Calculated properties

## FeCu3 in #123
r²SCAN results
imaginary part of the interband dielectric function at 0.5 eV: 152
imaginary part of the interband dielectric function at 0.75 eV: 79
imaginary part of the interband dielectric function at 1 eV: 37
imaginary part of the interband dielectric function at 1.25 eV: 23
imaginary part of the interband dielectric function at 1.5 eV: 18
imaginary part of the interband dielectric function at 2 eV: 17

## Ca6RhAg5 in #65
r²SCAN results
imaginary part of the interband dielectric function at 0.5 eV: 25
imaginary part of the interband dielectric function at 0.75 eV: 23
imaginary part of the interband dielectric function at 1 eV: 28
imaginary part of the interband dielectric function at 1.25 eV: 18
imaginary part of the interband dielectric function at 1.5 eV: 11
imaginary part of the interband dielectric function at 2 eV: 7.7

## Sc5Si2Bi2 in #64
r²SCAN results
imaginary part of the interband dielectric function at 3 eV: 12
imaginary part of the interband dielectric function at 5 eV: 11

## YAu11In in C2/m
r²SCAN results
imaginary part of the interband dielectric function at 3 eV: 8.9
imaginary part of the interband dielectric function at 5 eV: 4.7

## Pd2CuIn in #59
r²SCAN results
imaginary part of the interband dielectric function at 0.5 eV: 29
imaginary part of the interband dielectric function at 0.75 eV: 15
imaginary part of the interband dielectric function at 1 eV: 10
imaginary part of the interband dielectric function at 1.25 eV: 9.3
imaginary part of the interband dielectric function at 1.5 eV: 11
imaginary part of the interband dielectric function at 2 eV: 11

## Mg8Pd2Pt in Immm
r²SCAN results
imaginary part of the interband dielectric function at 0.5 eV: 107
imaginary part of the interband dielectric function at 0.75 eV: 75
imaginary part of the interband dielectric function at 1 eV: 42
imaginary part of the interband dielectric function at 1.25 eV: 27
imaginary part of the interband dielectric function at 1.5 eV: 16
imaginary part of the interband dielectric function at 2 eV: 6.9

## ScSbSe in #129
r²SCAN results
imaginary part of the interband dielectric function at 0.5 eV: 11
imaginary part of the interband dielectric function at 0.75 eV: 6.4
imaginary part of the interband dielectric function at 1 eV: 6.7
imaginary part of the interband dielectric function at 1.25 eV: 8.0
imaginary part of the interband dielectric function at 1.5 eV: 9.8
imaginary part of the interband dielectric function at 2 eV: 11

## Zr2NiPt in #38
r²SCAN results
imaginary part of the interband dielectric function at 3 eV: 15
imaginary part of the interband dielectric function at 5 eV: 11